Q: What does HSE give for IrGa2O6 (Pnnm) (remark: doubtful: the average over energy may be far from the value at the Fermi level itself, and can even change the other way)?
A: The average DOS within approximately ±0.4 eV of the Fermi level is 0.127 states/eV per atom.

Task: estimate the vdW-DF-cx result for MgGeS2 (P4/mmm).
Answer: ΔHf -1.05 eV per atom

Q: What does rVV10 give for Pb3Te2Br2 (C2/m)?
A: The lowest photon energy hν with α ≥ 10 μm⁻¹ is 1.719 eV, the R(589 nm) is 48.10 %, the refractive index n (λ = 589 nm) is 4.713, the extinction coefficient at 589 nm is 1.919, the refractive index n (λ = 193 nm) is 1.116 and the extinction coefficient at 193 nm is 1.305.

Q: What does r²SCAN give for ordered ZnGa0.5Al0.5 (C2/m) (-2.4% biaxial strain in the (001) plane)?
A: The ⟨σ∥⟩ (tension positive) is -4.835 GPa.

Task: estimate the MACE-MPA-0 (machine-learned potential) result for Ta3Ti3In2 (I4mm).
Answer: mean atomic volume 18.5 A^3/atom

Q: What does r2SCAN+D3(BJ) give for Nb2Ta2S7Te (Pm)?
A: The mass density is 6.035 g/cm3, the average nearest-neighbor distance is 2.487 angstrom, the length of lattice vector a is 5.856 angstrom, the cell length b is 3.331 angstrom, the lattice parameter c is 12.69 angstrom and the conventional unit-cell parameter β is 90.08 deg.

Q: What does HSE06+D3(BJ) give for InTe2 (Cmcm) (remark: doubtful)?
A: The average DOS within approximately ±0.2 eV of the Fermi level is 0.299 states/eV per atom.

Task: estimate the TPSS result for Y2Pt3Pd3 (Pmmm) (+2% biaxial strain in the (001) plane).
Answer: average DOS within approximately ±0.2 eV of the Fermi level 0.710 states/eV per atom